First-principles data

O interstitial in 3:1:1 (In:Ga:Zn) amorphous In-Ga-Zn oxide (charge 0, as a peroxide ion, with O bonded to In at 2.16 Å, In at 2.26 Å, In at 2.42 Å, and O bonded to In at 2.23 Å, In at 2.30 Å, In at 2.35 Å) was studied in r²SCAN (remark: a learned potential made the glass), where its distance between the two bonded oxygen atoms equals 1.499 Å, its wavenumber of the highest harmonic normal mode of the defect in a frozen host equals 875 1/cm and its average partial charge of that oxygen from Bader analysis equals -0.72 e.

Within rev-vdW-DF2 on r2SCAN+rVV10 geometries, free-standing monolayer h-BN with a four-atom hole (one N and its three neighbours) whose 6 rim atoms each carry one H, plus one adsorbed In atom (remark: the same calculation in r2SCAN+rVV10 missed its lab check) is found to have an adsorption energy at the most stable site, relative to the isolated atom (positive = bound) of 0.41 eV, a transition-state energy relative to the isolated atom, for passage through the sheet of 1.25 eV, an energy of the most strongly bound site measured from the adatom state on the pristine sheet of -0.12 eV and a transition-state energy for passing through the sheet, relative to an adatom on the pristine sheet of 1.54 eV.

Ru diffusing by the vacancy mechanism in hafnium boride (HfB₂) (P6/mmm) (substituting for Hf, as a complex with a vacant Hf site) was studied in optB86b-vdW on r2SCAN geometries (remark: the same calculation in r2SCAN missed its lab check; may not be converged with the cell's size; a lower path may be missing), where its diffusion activation energy at constant vacancy concentration equals 4.81 eV.

Within r2SCAN-D4//PBE0-D3(BJ), gaseous PtO is found to have an energy of the broken-symmetry singlet relative to the triplet of 30.4 kJ/mol.

Within HSE, a Cu dopant on a Ga site (Cu_Ga) in gallium nitride (GaN) (charge +1, spin 3/2, about C3v symmetry, nucleus: Ga with 4 N at 1.94 to 1.95 Å, 5.51 Å from the atom with the most spin, mean of 3 alike) (remark: the isotropic part lacks core polarization) is found to have a gallium-69 contact hyperfine constant of -3.05 MHz and a ⁶⁹Ga anisotropic hyperfine parameter b (A∥ = a + 2b) of 0.14 MHz.

Within B2GP-PLYP-D3(BJ)//ωB97X-D3(BJ), the gas-phase dissociative ionization e⁻ + BH2Ph → BHPh⁺ + H + 2 e⁻ (remark: not checked against measurements) is found to have a thermochemical threshold Eth(0 K) of 10.85 eV.

Within r²SCAN, GaN:Lu (41.7 cat%), layered hexagonal structure with the layers fixed flat (cell and ions relaxed to zero stress, single Ga₂₈Lu₂₀N₄₈ SQS cell) (remark: not checked against measurements) is found to have a cell parameter a of 3.577 Å and a c-axis lattice constant of 4.697 Å.

Within RPBE-D3//r2SCAN+rVV10, HF/GaSb(110), clean surface (coverage 0.63 × 10¹⁴ cm⁻², molecular state) (remark: the same calculation in r2SCAN+rVV10 missed its lab check) is found to have a ΔE_ads (negative means binding) of -0.31 eV.

Within r²SCAN, B bound to the Si vacancy in ruthenium silicide (RuSi) (Pm3̄m) (B coordinated by 4 Ru and 1 Si) (remark: not checked against measurements) is found to have an Eb of interstitial B to the vacancy (no ZPE, Eb > 0 for attraction) of 1.41 eV and an interstitial B–vacancy binding energy including zero-point energy (positive = attractive) of 1.45 eV.

gaseous Ag(PMe3) (name: (trimethylphosphine)silver) was studied in binary-encounter-Bethe (BEB) theory on Hartree-Fock orbitals with an ωB97M-V threshold (remark: not checked against measurements; Hartree-Fock's electronic state may differ from DFT's), where its electron-impact total ionization cross section (TICS) at 50 eV equals 16.8 Å², its electron-impact total ionization cross section (TICS) at 70 eV equals 17.5 Å², its electron-impact total ionization cross section (TICS) at 100 eV equals 16.9 Å², its electron-impact total ionization cross section (TICS) at 200 eV equals 13.4 Å², its electron-impact total ionization cross section (TICS) at 500 eV equals 7.97 Å² and its electron-impact total ionization cross section (TICS) at 1000 eV equals 4.86 Å².

Within scalar-relativistic PBE0, an isolated neutral Br–Br atom pair (most stable electronic state found, E = 0 for the dissociated atoms) (remark: not checked against measurements) is found to have an E_int at R = 2.2 Å of -2.198 eV.

Within r2SCAN+rVV10, Sc substituting for Ti at the head-to-tail 90° (101) domain wall in tetragonal PbTiO₃ (defect charge -1, position (0.5, 0.5, 0.5) in the cell of the nonpolar reference structure, wall area per defect 89 Å²) (remark: not checked against measurements; a lower bound) is found to have a barrier to domain-wall motion in the defect-free reference, same wall area of 0.043 eV.

An added N atom (bonded to 3 Zn at 1.95 to 2.07 Å and 1 Hf at 2.04 Å; 1.2 Å into the amorphous InGaZn4O7 from the interface) at an O vacancy with 2 N in place of 2 O beside it (charge 0; 1.1 Å into the amorphous InGaZn4O7 from the interface) in a stack of amorphous HfO2 on amorphous InGaZn4O7 was studied in HSE06 ΔSCF (remark: atoms' shifts narrowly missed their lab check; one small model of the interface; includes a wider rearrangement of the stack), where its N 1s binding energy relative to the valence band maximum of amorphous InGaZn₄O₇, calibrated to one measured peak equals 393.69 eV.

Within HSE06 + transition-state theory with a kT/h prefactor, oxygen vacancy (V_O) close to the interface between amorphous Al₂O₃ and amorphous InGaZn₄O₇ (1.3 Å into the amorphous Al2O3 from interface 2, total charge +1, reaction: H in the O vacancy → the vacancy + H on a nearby anion) (remark: one path at one site in one model; not checked against measurements) is found to have a base-10 logarithm of the zero-point-corrected forward rate in s⁻¹ at 125 °C of -8.9 and a base-10 logarithm of the zero-point-corrected forward rate in s⁻¹ at 400 °C of 0.3.

Within HSE06+rVV10 on r2SCAN+rVV10 geometries, one Sc atom on free-standing pristine monolayer h-BN (where it lands, in a periodic sheet of 72 atoms) is found to have an energy of the highest occupied state referenced to the atom-side vacuum level of -3.42 eV and an E_LUMO vs. vacuum level on the side with the atom of -1.80 eV.

Within HSE06 + one-dimensional multiphonon theory, a Pb dopant on a Si site (Pb_Si) in beta-Si₃N₄ (M_tot = 0 μ_B at q = 0, M_tot = 1 μ_B at q = -1) (remark: one charge is never the lowest (negative U); such values missed their lab check badly, and real capture can be far faster) is found to have a direct NMP electron capture cross section, 300 K, charge state 0 of 5.7e-18 cm², a direct NMP electron capture cross section, 150 K, charge state 0 of 5.5e-18 cm², a direct NMP electron capture cross section, 450 K, charge state 0 of 7.4e-18 cm², an electron capture coefficient Cn at 300 K by direct multiphonon capture, initial charge state 0 of 7.9e-11 cm³/s and a thermal activation energy of σn near 300 K, electron capture at q = 0 of 0.01 eV.

The reaction Si-H + H2 → Si-H + H2 of one molecule with one Si-H bond in SiN:H (amorphous, H content 20 at.%, model Si₄₄N₆₂H₂₆) (one site selected as typical, initial bond length 1.48 Å, attacked Si linked to 1 H and 3 N, leaving-group H to 1 Si) was studied in rev-vdW-DF2 on r2SCAN+rVV10 geometries (remark: barely checked against measurements; the glass is a bond-switching model; other bonds change too; probably about 0.2 eV too low, to judge by coupled cluster on molecules), where its transition-state energy relative to the gas-phase molecule and pristine glass equals 2.56 eV and its reaction barrier measured from the molecule's most stable state beside the bond equals 2.57 eV.

Within rev-vdW-DF2, Ir in place of one Ni atom 0.3 Å below the Ni/Si-terminated NiSi(111) surface (axes b < a < c) (remark: this method missed its lab check on pure metals) is found to have a substitution energy of Ir for Ni relative to solid Ir and ferromagnetic bulk Ni of -0.46 eV and a segregation energy relative to the equivalent site 4.0 Å below the surface (negative if this site is favored) of -0.20 eV.

Within r²SCAN, interstitial C next to interstitial H in 4H-SiC (P63mc) (4H polytype, charge +1, on the C site with 4 Si at 1.88 to 1.90 Å) (remark: such values missed their lab check; the frozen core may make Si's shifts 10 to 20% too large) is found to have an initial-state Si 2p core-level binding-energy shift relative to the perfect crystal, averaged over 2 atoms 2.0 Å from the defect center of 0.68 eV, an initial-state ΔBE(Si 2p) vs. defect-free crystal (single atom at r = 2.2 Å from defect center) of 0.33 eV, an initial-state Si 2p core-level binding-energy shift relative to the perfect crystal, averaged over 3 atoms 2.7 Å from the defect center of 0.45 eV and an initial-state ΔBE(Si 2p) vs. defect-free crystal (single atom at r = 3.3 Å from defect center) of 0.27 eV.

Within r²SCAN, Ru substituting for Al at the coincidence interface of RuAl(110) with Ti(0001) (substituting on the most open Al site, one antisite atom per 1.26 nm², matched at 10:18 surface cells, rotated by 5.3°, Ti strained by -2.2% and -4.2%) (remark: not checked against measurements; an idealized interface, with no sites tried inside the Ti; a lower structure may exist; a lower, rearranged form isn't counted) is found to have an energy of the segregated solute minus that of the solute on a substitutional site in bulk RuAl of -0.39 eV.

Within r2SCAN on r2SCAN+rVV10 geometries, an F atom (bonded to Hf, and to Mo of the surface; one of 3 alike) of intact adsorbed HfF4 on adsorbate-free Mo (110) facet (surface coverage 0.89 nm⁻²) is found to have a ground-state partial charge on F from Bader analysis of -0.75 e, a q_Bader(F) with the core hole (hole charge included) of -0.05 e and a change in adsorbate Bader electron population from the ground state to the core-hole state (overestimates electron transfer) of 0.54.

amorphous In_1Ga_1Mg_1O_x was studied in DD-PBE0 (remark: a learned potential made the glass; not checked against measurements), where its electronic dielectric constant ε∞ equals 3.33.

NbBr₄ on Si-terminated NbSi₂(101̄2) was studied in rev-vdW-DF2 (remark: this method missed its lab check on binding energies), where its harmonic Gibbs free energy of adsorption at 10 Pa and 200 °C equals -1.87 eV, its harmonic Gibbs free energy of adsorption at 10 Pa and 300 °C equals -1.57 eV and its harmonic Gibbs free energy of adsorption at 10 Pa and 400 °C equals -1.28 eV.

Within r2SCAN-D4/SMD//B3LYP-D4, the aqueous cleavage of the Si-O bond of Si(OH)3-OSiH3 (a cluster model of SiO2) by water (helped by acetic acid) (microsolvated by 3 extra waters, 1 mol/L etchant, associative route) (remark: this method missed its lab check) is found to have a Gibbs free energy barrier at 25 °C (largest rise from the reactants or any preceding minimum) of 71.4 kJ mol⁻¹ and a log10 of the per-bond transition state theory rate in s⁻¹ at 25 °C in 1 M etchant of 0.3.

Within r2SCAN+rVV10, GaN (wurtzite), Gd content 33.3% of cation sites (film orientation (0001), +2% biaxial strain, Ga₃₂Gd₁₆N₄₈ simulation cell, one quasi-random structure) is found to have a volume per cation of 27.39 Å³, a ratio of lattice constants c/a of 1.511, a mean wurtzite u value of 0.3967 and a mean in-plane stress (tensile positive) of 4.4 GPa.

Within B2GP-PLYP-D3(BJ)//ωB97X-D3(BJ), the gas-phase dissociative electron attachment e⁻ + La(vinyl)Cl2 → LaCl2 + C2H3⁻ (remark: not checked against measurements) is found to have a thermochemical threshold Eth(0 K) of 2.80 eV.

The H–Zn complex (Hᵢ–Zn_Si) in Si (charge 0, spin 1/2, about C1 symmetry, nucleus: Si with 4 Si at 2.36 to 2.37 Å, 3.76 Å from the atom with the most spin) was studied in r2SCAN on HSE06 geometries (remark: probably depends on the cell's size; the isotropic part lacks core polarization), where its ²⁹Si Fermi contact term equals -11.5 MHz and its ²⁹Si anisotropic HFCC A_aniso (A∥ = A_iso + 2A_aniso) equals -4.00 MHz.

Within rev-vdW-DF2, cleavage of CHCHCHCCH* into CHCHCH* and CHC* on IrSi(011) terminated by Si (axis convention b < a < c) is found to have a TS bond distance of the cleaving C–C bond of 2.15 Å, a modulus of the imaginary harmonic frequency of the transition structure on a rigid slab of 348 1/cm, a q_ads(TS), net Bader charge of -1.68 e and a ZPE correction to Ea,fwd of -0.10 eV.

Within HSE06 on r2SCAN geometries, 3C-SiC (F-43m) at a substitutional Ge doping level of 7.6×10²⁰/cm³ (1.56% of Si sites) (periodic charge-neutral doping, pristine r2SCAN lattice constants, SOC not included) (remark: not checked against measurements) is found to have a ratio of free-carrier concentration in the host bands to dopant concentration of 0.00, a calculated Eg (undoped host) of 2.223 eV and a calculated HOMO–LUMO gap of the doped supercell over the sampled k-points of 2.228 eV.

the activated complex in the gas-phase protolytic reaction between Rh(CH₂CHCH₂)(CO)₂ and HCOOH that yields Rh(HCOO)(CO)₂ and CH₃CHCH₂ (reaction path with 2S+1 = 1) was studied in ωB97X-D3(BJ), where its length of the Rh-C bond being cleaved equals 2.17 Å, its Rh-C Mayer bond order (breaking bond) equals 0.83, its length of the H-O bond being cleaved equals 1.20 Å, its H-O Mayer bond order (breaking bond) equals 0.47, its r_Rh–O (forming bond) equals 2.12 Å and its Mayer's bond order for the nascent rhodium-oxygen bond equals 0.33.

Within transition-state theory on HSE06-D3(BJ)//r2SCAN+rVV10, the reaction SiH3Cl → SiH3* + Cl* (opening one of the surface's Si-O bonds) on dried amorphous SiO2, with strained, exposed Si and 1.4 free OH per nm² (1.45 nm² cell, gas at 10 Pa) (remark: r2SCAN+rVV10 missed its lab check on sticking probabilities; an unconfirmed saddle; one patch of a glass that a learned potential made; the slab has a lower form; with estimated vibrations) is found to have an Arrhenius activation energy for reaction from the adsorbed state (250 °C) of 0.31 eV, a log10 of the rate constant from the adsorbed state in s⁻¹ at 250 °C of 8.9, a log10 of the reverse rate constant in s⁻¹ at 250 °C of 1.8 and a log10 of the site-normalized forward reaction rate in s⁻¹ at 250 °C, treating the reaction as irreversible of 1.8.

A N dopant on an O site (N_O) in monoclinic HfO₂ (P2₁/c) (charge +4, at a 3-fold site of O, C1 symmetry, atom: the defect's N, with 2 O and 3 Hf as neighbours) was studied in r²SCAN, where its largest principal self-force constant with all other atoms frozen equals 42.3 eV/Å², its on-site IFC (intermediate axis, other atoms fixed) equals 29.3 eV/Å² and its smallest eigenvalue of the on-site force-constant matrix with all other atoms held fixed equals 5.09 eV/Å².